compound  case  theory  remark  log10 of the reaction probability per collision from the gas (300 °C, if the layer doesn't block it)
reaction Rh(MeCp)(chd)* → Rh(cyclo[C(CH2)CHCHCHCH])(chd)* + H* on Rh(211) precovered with 1.7 (MeCp) per nm²  1.78 nm² cell, chd: 1,3-cyclohexadiene  harmonic transition-state theory on RPBE//rev-vdW-DF2  the layer has a lower arrangement that the search missed; may be too fast, as any rise to the separated fragments isn't counted  -14.5
surface reaction HCOOH_ads → COOH_ads + H_ads on Ru(0001) with 5.9 × 10¹⁴ cm⁻² of preadsorbed CH3  1.02 nm² cell  harmonic transition-state theory on RPBE//rev-vdW-DF2  any barrier to entering the layer is left out  -10.6
reaction Mo(PhEt)2* → Mo(PhEt)* + PhEt* on Mo(321) precovered with 5.4 CO per nm²  1.67 nm² cell, PhEt: ethylbenzene  harmonic transition-state theory on rev-vdW-DF2  this method missed its lab check on clean surfaces' barriers; may be too fast, as any rise to the separated fragments isn't counted  0.0